Calculated properties

HSE06 at r²SCAN's lattice run on β-silicon nitride, P_N center, charge 0, C1 but nearly Cs symmetry finished: average P–Si bond length over 3 bonds to the defect P = 2.100 Å
r²SCAN run on Hf0.5Zr0.5O2 + 12.5 at.% La + 12.5 at.% Nb (cation basis), orthorhombic Pbca, antipolar, stress-free, one quasi-random Hf12Zr12La4Nb4O64 cell (remark: not checked against measurements) finished: shortest lattice parameter of the pseudocubic cell = 5.093 Å, second-longest pseudocubic lattice parameter = 5.151 Å, longest pseudocubic lattice parameter = 5.292 Å
HSE06 run on H_i in a-In-Ga-Zn-O (In:Ga:Zn = 3:1:2), mean over samples (remark: a learned potential made the glass; not checked against measurements; the RPA puts such levels lower in energy) finished: level depth EC − ε(+1/-1) with each charge at its own most stable site (charge -1 limited to the hydride form) = -1.05 eV
r²SCAN+rVV10 + harmonic transition-state theory on rescaled r²SCAN geometries and vibrations run on tantalum nitride (space group P-6m2), H interstitial migration, no tunneling, in the slowest direction, within the (001) plane (remark: not checked against measurements) finished: log10 diffusivity (m²/s, T = 100 °C) = -40.8, log10 diffusivity (m²/s, T = 400 °C) = -25.1, log10 diffusivity (m²/s, T = 800 °C) = -17.8, apparent activation energy of the diffusion coefficient at 400 °C = 2.61 eV, base-10 logarithm of the Arrhenius prefactor for diffusion in m²/s at 400 °C = -5.6
ωB97M-V//ωB97X-D3(BJ) run on gaseous Fe(C6H6), name: (benzene)iron (remark: not checked against measurements; unsure, as CCSD(T) disagrees; spin-contaminated; a structure keeps a stray imaginary mode) finished: ionization energy (adiabatic) = 5.42 eV
ωB97M-V//ωB97X-D3(BJ) run on gas-phase DEA channel WOCl4(C2H4) + e⁻ → WOCl4⁻ + C2H4 (remark: not checked against measurements) finished: thermodynamic threshold energy at 0 K = -3.57 eV
rev-vdW-DF2 run on F in place of one Ti atom 0.4 Å below the Si/Ti-terminated TiSi(210) surface, axes b < c < a, F relaxes off the site finished: vertical offset of F above the highest atoms of the clean substrate = 0.75 Å, off-site relaxation distance of fluorine = 2.29 Å, shortest F–Si distance = 1.76 Å, shortest F–Ti distance = 2.16 Å, atoms-in-molecules (AIM) charge of fluorine = -0.86 e, largest shift in a host atom's position = 0.23 Å
optB88-vdW//rev-vdW-DF2 run on Ti(NH3)I* dissociation into TiI* and NH3* on the N/Ti-terminated TiN(100) surface (remark: this method puts whole depositions too far uphill) finished: ΔrE for separately adsorbed species = 0.35 eV
HISS run on host O atom near the interface of a-HfO2 on a-In2O3, 1.0 Å into the amorphous HfO2 from interface 1, total charge +1, reaction: O-H → H on another O, sought towards the channel's middle (remark: one path at one site in one model; the start is hardly a minimum; not checked against measurements) finished: barrier for the forward reaction = 0.03 eV, reaction energy, ΔE = -0.66 eV
r²SCAN+rVV10 run on CoCp(CO)2 adsorbed on amorphous HfO2 with 6.7 OH per nm², coverage 0.84 per nm², intact (remark: one small patch, and a learned potential made the glass) finished: adsorbate net charge from Bader analysis = -0.01 e, adsorption-induced vacuum level shift = -0.36 eV
RPBE on rescaled r²SCAN geometries run on molybdenum disilicide (space group I4/mmm), unsupported 1.13-nm-thick nanosheet with (110) faces, made, 5 atomic layers, with 5.6 O atoms/nm² adsorbed in an ordered layer on the top face, 300 K, current along [1-1-1] (remark: not checked against measurements) finished: conductance per unit width in the ballistic limit (Fermi energy shifted by -0.2 eV) = 4.03 G₀/nm, conductance per unit width in the ballistic limit (Fermi energy shifted by -0.1 eV) = 3.06 G₀/nm, conductance per unit width in the ballistic limit (Fermi energy shifted by +0.1 eV) = 5.29 G₀/nm, conductance per unit width in the ballistic limit (Fermi energy shifted by +0.2 eV) = 5.82 G₀/nm
rev-vdW-DF2 run on solid Ti(C7H7)(C5H5) (C7H7 has SMILES C1=CC=C[CH-]C=C1), molecular crystal, space group Pnma, 4 formula units per primitive cell, hypothetical packing copied from the Zr analogue (remark: this method missed its lab check on differences between like compounds; melting and decomposition are ignored; this method overstates metal-organics' vapor pressures, on average over tenfold; this functional's sublimation energies depend on the pseudopotentials) finished: log10(p_vap/Pa) at 25 °C = -2.2, log10(p_vap/Pa) at 75 °C = 0.2, log10(p_vap/Pa) at 125 °C = 2.0, log10(p_vap/Pa) at 175 °C = 3.4, temperature at which the vapour pressure of the solid reaches 1 Torr = 402 K
RPBE//r²SCAN+rVV10 run on W(110) with 0.9×10¹⁴ I/cm² on its terrace, etch step *WI3 + *I → WI4(g) (the W is an adatom, and takes I from the terrace), 1.13 nm² cell (remark: not checked against measurements; the initial surface has a lower form; the open-shell product is less sure) finished: reaction energy to the separated products = 5.30 eV
r²SCAN+rVV10//rev-vdW-DF2 run on surface reaction CF2C(O)CC(CF3)O_ads → CF3C(O)CC(CF)O_ads + F_ads on single-crystal Cu(111) (remark: the same calculation in rev-vdW-DF2 missed its lab check) finished: ETS − EIS, with the adsorbed reactant as initial state = 0.70 eV
r²SCAN run on amorphous gallium-zinc oxide (1:2 Ga:Zn), 11 non-hydroxyl O atoms (those within 4 Å of the defect) at interstitial H (charge -1; as a hydroxyl; nearest metals Ga at 2.3 Å, Zn at 2.4 Å, Ga at 2.7 Å, Ga at 2.8 Å and Zn at 2.9 Å) (remark: not checked against measurements; a learned potential made the glass; metals trap two of the electrons, and in HSE06 such forms are almost never as stable as charge +1; without the cell's charged background, about 0.2 eV higher per unit of positive charge) finished: mean O 1s binding energy shift in the initial-state approximation, relative to the same atoms without the defect = -0.17 eV
r²SCAN ΔSCF run on amorphous multicomponent oxide with In, Ga and Zn cations in a mole ratio of 5:1:3, Zn atom (neighbours O at 1.89, 1.94, 1.99 and 2.02 Å; nearest metal Ga at 3.05 Å; 3.98 Å from the defect) at an O vacancy (charge +2; the missing O was bonded to 3 In and 1 Zn; nearest metals Zn at 2.1 Å, In at 2.5 Å, In at 2.8 Å, In at 2.9 Å and Zn at 3.2 Å) (remark: not checked against measurements; a learned potential made the glass; includes a lasting rearrangement of the glass; without the cell's charged background, about 0.2 eV higher per unit of positive charge) finished: XPS chemical shift ΔEb of the Zn 2p level relative to its mean in the defect-free film = -0.12 eV
transition-state theory on optB88-vdW//r²SCAN+rVV10 run on methylated a-SiO2 slab modeling SiOCH, bearing 2.8 Si-CH3 groups and 1.4 OH groups per nm², reaction Ru(tmm)(CO)3 → Ru(tmm)(CO)2* + CO (Ru(tmm)(CO)3 = tricarbonyl(trimethylenemethane)ruthenium) at a full inhibitor layer of butyl(dimethylamino)dimethylsilane (bound by SiMe2(nBu)(NMe2) + H* → SiC6H15* + C2H7N; 0.7 per nm²), 1.45 nm² cell, gas at 10 Pa (remark: not checked against measurements; from a constrained structure, not a true saddle; one patch of a glass that a learned potential made; the slab may have a lower form; with estimated vibrations) finished: log10 of the site-normalized net reaction rate in s⁻¹ at 150 °C, with competing channels neglected = -15.7, log10 of the site-normalized net reaction rate in s⁻¹ at 250 °C, with competing channels neglected = -12.6, log10 of the site-normalized net reaction rate in s⁻¹ at 350 °C, with competing channels neglected = -10.6
r²SCAN run on NbAs (space group I41md), free-standing 0.96 nm diameter [110] nanowire, 20 atoms per repeat, as Nb10As10, 300 K, current along the wire (remark: not checked against measurements; partly reconstructed from the ideal cut) finished: conductance in the ballistic limit = 3.16 G₀, Sharvin conductance per unit area = 0.338 ×10¹⁵ S/m², ratio of ballistic conductance per cross-sectional area to that of the bulk = 6.02, conductivity relative to bulk at the same constant relaxation time = 5.06
LDA run on germanium-doped Pca2_1 ZrO2 (6.25% of cation sites) with the dopants filling neighbouring cation planes perpendicular to the polar c axis successively, stress-free, Zr30Ge2O64 cell, uniform polarization reversal with the polar and spacer layers swapping roles (remark: the same calculation in r2SCAN+rVV10 missed its lab check; real films switch at far lower fields) finished: forward intrinsic coercive field (maximum-slope estimate from the switching path) = 7.9 MV/cm, intrinsic coercive field from max. dE/dP along the path, backward switching = 8.5 MV/cm
HSE06 on r²SCAN geometries run on amorphous In-Ga-Zn oxide (In:Ga:Zn = 4:2:3), In atom (neighbours O at 2.12, 2.12, 2.15, 2.17 and 2.24 Å; nearest metal In at 2.98 Å; 2.57 Å from the defect) at an O vacancy (charge +1; the missing O was bonded to 3 In and 1 Zn; nearest metals Zn at 2.0 Å, In at 2.1 Å, In at 2.6 Å, In at 3.1 Å and Zn at 3.6 Å) (remark: not checked against measurements; a learned potential made the glass; it may ionize in a larger cell; this method's Ga and In couplings were 30 to 70% too small in two measured radicals; the isotropic part lacks core polarization; this form is never the stable one in HSE06) finished: ¹¹⁵In Fermi contact hyperfine coupling = 297 MHz, principal hyperfine parameter Aii of ¹¹⁵In (smallest in magnitude) = 290 MHz, intermediate-magnitude principal value of the ¹¹⁵In hyperfine tensor = 291 MHz, principal hyperfine parameter Aii of ¹¹⁵In (largest in magnitude) = 311 MHz
rev-vdW-DF2//r²SCAN+rVV10 run on hydroxylated wurtzite ZnO(0001) (5.6 bridging OH/nm²) with 1.8 OH/nm² exchanged for F, 1.08 nm² cell (remark: the polar slab has an unscreened field) finished: modification-induced vacuum level shift, measured against the potential deep inside the slab = 0.80 eV
HSE06 on r²SCAN geometries run on hexagonal SiC (4H, P6₃mc) with 1.3×10²¹ Ga atoms/cm³ occupying 2.78% of the Si positions, periodic array of neutral dopants, site beside 4 C (hexagonal), at the undoped r2SCAN lattice, site symmetry 3m, no spin-orbit coupling (remark: this method missed its lab check; another form is close in energy, and other methods may prefer it; the mass is rough, as the band is strongly mixed) finished: optical m* for p-type carriers = 1.04 m_e, unscreened plasma energy ħω_p = 1.34 eV
r²SCAN with HSE06 band edges run on zinc-blende GeSi (space group F-43m), Na on Si's site, in the growth that favours it most, with chemical potentials relative to the elements of -0.42 eV for Na and 0 eV for Si (remark: not converged with the cell's size; not checked against measurements) finished: formation energy at the VBM for charge state -1 = 4.39 eV
detailed balance with unit sticking on optB88-vdW//rev-vdW-DF2 run on Sc(acac)3 adsorbed on Sc/Si-terminated ScSi(010) (axes c < a < b), acac: acetylacetonate (remark: the same calculation in rev-vdW-DF2 missed its lab check on binding energies; the program warned about an electronic state) finished: log10(kd/s⁻¹) for desorption at 200 °C = -40.5, log10(kd/s⁻¹) for desorption at 300 °C = -29.5, log10(kd/s⁻¹) for desorption at 400 °C = -21.8